Q: What does DFT (r2SCAN) give for a (10-17)-oriented surface of Ti3Ru4Si (R-3m)?
A: The surface energy σ is 3.02 J/m^2.

Task: estimate the DFT (r2SCAN) result for Y2PtSi (Amm2).
Answer: volume 22.3 Å^3/atom

Q: What does DFT (r2SCAN) give for a (2-1-11)-oriented surface of Hf6N (P-31m)?
A: The work function Φ is 3.85 eV.

Q: What does AMSET without the carriers' screening of phonons (r2SCAN's bands fitted to HSE06's, with spin-orbit coupling) give for Cu2BeSiTe4 (I-4) (temperature: 600, bands: hse06, carriers: holes, doping: 19)?
A: The p-type Seebeck coefficient S (10¹⁹ cm⁻³, 600 K, AMSET) is 342 μV/K, the (S²σ)_max for hole doping (AMSET, T = 600 K) is 35.4 μW/(cm K²), the maximum p-type power factor along the best axis at 600 K from AMSET is 36.0 μW/(cm K²), the thermoelectric power factor (PF) anisotropy ratio, best/worst axis, with hole doping optimized for the best axis (AMSET, T = 600 K) is 1.1 and the maximum p-type thermoelectric figure of merit at 600 K (assumed κ_L) is 1.11.